Computed values

With DFT-PBEsol, we obtain for Ru4IrCu3Al6 (Amm2) a density of states within about 0.4 eV of the Fermi energy of 0.499 states/eV per atom. With DFT-PBEsol, we obtain for HfLaNO₂ (Imma, #74) a volume of 13.7 Å3/atom. Calculations on a sheet of Te₂W (+3% uniaxial strain along the shortest lattice vector) with WC yield a mh* (harmonic average over directions) of 0.402 m_0. Calculations on Cu₂Ni (Fm-3m, #225) with DFT (LDA) yield a ΔHf of 0.62 eV/atom. With PET-MAD-S 1.6 (machine-learned potential), we obtain for Al4PAs3 (R3m) (-3% biaxial strain in the (0001) plane) a volume of 21.3 Å3/atom. With DFT-r2SCAN, we obtain for YZn (R-3m, #166) a density of states within about 0.2 eV of the Fermi energy of 0.955 states/eV per atom, an average Fermi velocity of 4.378 10⁵ m/s, a Hill shear modulus of 24.68 GPa, a polycrystalline Young's modulus (Hill) of 64.47 GPa, a total energy with respect to the CsCl structure type of 245.4 meV/atom and a Voigt-Reuss-Hill Poisson ratio ν_VRH of 0.306. With HSEsol, we obtain for ordered Si₀.₅Ge₀.₅ (R-3m, #166) a calculated smallest direct gap of 0.998 eV. With rev-vdW-DF2, we obtain for HfRe₂ (P6₃/mmc, #194) a calculated band gap Eg of 0.00 eV. Experimentally, HfRe2 (P63/mmc) has a band gap of 0 eV (C14, a metal, no gap).